Calculated properties

HSE06 gives neutral antisite Mn on the Rb sublattice in Rb2Mn3Se4 in No. 72 (36-atom cell, from the pure elements) (remark: not the ground state; doubtful: it includes the strain energy of another functional's geometry) a ΔEf of 3.59 eV.
MS-PBEl predicts that a neutral Y-on-Zn antisite in Y2AuZn in P4/mmm (32-atom cell) has a DOS near EF (about ±0.4 eV) of 0.809 states/eV per atom.
r2SCAN gives a (11-20)-oriented surface of Zr2ZnN in No. 166 (8.1 Å film) a DOS near EF (about ±0.2 eV) of 0.572 states/eV per atom.
HSE03 predicts that a (10-10)-oriented surface of Zr3Co2PtAl3 in No. 189 (6.0 Å film) (remark: doubtful: it includes the strain energy of another functional's geometry) has a surface formation energy of 2.22 J/m^2.
r2SCAN+D3(BJ) predicts that Sb at the Si position in Ba2SiS4 in No. 40 (1 in 4) has a net spin magnetisation per cell of 1 μB and a largest atomic spin magnetic moment of 0.242 μB.
PBEsol gives ZrTiAs2Te2 in No. 44 (remark: without LO-TO splitting) a highest Γ-point phonon frequency of 287 cm^-1.
PET-OMat-S (machine-learned potential) gives Y3AuZn2 in No. 164 a formation energy per atom of -0.55 eV atom⁻¹.
SevenNet-0 (machine-learned potential) predicts that Pb3SeTe2 in No. 71 has an atomic volume of 33.6 Å3/atom.
r2SCAN+SOC gives neutral antisite Al on the La sublattice in LaIr2Al3 in No. 63 (24-atom cell, from the pure elements) (remark: doubtful: it includes the strain energy of another functional's geometry) a ΔEf of 3.04 eV.
r2SCAN predicts that a neutral Sn-site vacancy (site 4 of 4) in ordered Sn0.5Si0.125Ge0.375 in No. 25 (32-atom cell, from the pure elements) has a ΔEf of 0.80 eV.
HSE06 gives CrSeI in No. 11 a hole effective mass (harmonic mean over directions) of 0.666 m0 and a largest atomic spin magnetic moment of 3.198 μB.
HSE06+D3(BJ) predicts that a neutral Pt-site vacancy (next to 4 Se and 2 Te) in a sheet of ordered PtSe1.5Te0.5 (24-atom cell) has a theoretical energy gap between occupied and unoccupied states of 0.000 eV.